DFT results

With r²SCAN, we obtain for vacancy-mediated platinum diffusion in Al3Ru2 (I4/mmm) (substitutional on the Ru site, paired with a Ru vacancy, chemical potentials limited by the elemental phases or spontaneous vacancy formation, competing compounds neglected) (remark: this method missed its lab check; an upper bound; diffusion in real samples may be far faster) an activation energy of diffusion with equilibrium vacancies (Ru-rich) of 5.85 eV and an activation energy of diffusion with equilibrium vacancies (Al-rich) of 3.94 eV.

With optB86b-vdW on r2SCAN geometries, we obtain for Au migration by the vacancy mechanism in TiB2 (P6/mmm) (on Ti's site, paired with a vacancy of Ti, rich limits set by the pure elements or spontaneous vacancies, ignoring other compounds) (remark: the same calculation in r2SCAN missed its lab check; may not be converged with the cell's size; an upper bound; diffusion in real samples may be far faster) an activation energy of diffusion with equilibrium vacancies (Ti-rich) of 9.97 eV and an activation energy of diffusion with equilibrium vacancies (B-rich) of 6.68 eV.

Calculations on vacancy-mediated bismuth diffusion in TiN (Fm-3m) (substitutional on the Ti site, paired with a Ti vacancy, chemical potentials limited by the elemental phases or spontaneous vacancy formation, competing compounds neglected) with optB86b-vdW on r2SCAN geometries (remark: the same calculation in r2SCAN missed its lab check; diffusion in real samples may be far faster) yield an activation energy of diffusion with equilibrium vacancies (Ti-rich) of 5.65 eV and an activation energy of diffusion with equilibrium vacancies (N-rich) of 3.13 eV.

With PBEsol on r2SCAN geometries, we obtain for vacancy-mediated yttrium diffusion in TiRu (Pm-3m) (substitutional on the Ti site, paired with a Ti vacancy, chemical potentials limited by the elemental phases or spontaneous vacancy formation, competing compounds neglected) (remark: the same calculation in r2SCAN missed its lab check; an upper bound; diffusion in real samples may be far faster) an activation energy of diffusion with equilibrium vacancies (Ru-rich) of 4.62 eV and an activation energy of diffusion with equilibrium vacancies (Ti-rich) of 6.13 eV.